HSE06 predicts that an In atom (bonded to 5 O at 2.10 to 2.39 Å; 2.5 Å from the defect's centre; 1.1 Å into the bixbyite In2O3 from the interface) at an O vacancy (charge +2; 0.1 Å into the amorphous Al2O3 from the interface) in a stack of amorphous Al2O3 film on bixbyite-phase In2O3(001) (remark: one small model of the interface; includes a wider rearrangement of the stack) has a ground-state intrinsic atomic orbital (IAO) charge on the indium atom of 1.28 e.